Simulation summary

When Hf2Ti9SbO24 (P2) is calculated with HSE, the magnetization M is 0.00 μ_B/atom.

We ran r²SCAN on NiY2Lu (Pnma) and found that its E_form is -0.21 eV/atom.

We ran r²SCAN on the (011) perovskite RhSrO3 surface (Pnma) and found that its specific surface energy is 1.29 J/m².

We ran r²SCANh on Be5CN2 (I-4m2) and found that its E_form is -0.77 eV/atom.

We ran r²SCAN on Ni4Cu2Be3Si3 (P63/mmc) and found that its computed band-gap energy is 0.00 eV.

When Ni3GeSi5 (Cmce) is calculated with r²SCAN, the magnetization M is 0.00 μ_B/atom.

We ran r²SCAN on the (100) Sr5O10As2 surface (P21) and found that its ionisation energy is 3.38 eV.

When PbSc16Si15O56 (R-3m) is calculated with r²SCAN, the magnetization M is 0.00 μ_B/atom.